DFT results

- hexagonal CaCu5 (space group P6/mmm, #191), with the lattice vectors of CaZn5: DFT (r2SCAN) density of states within about 0.2 eV of the Fermi level 0.403 states/eV per atom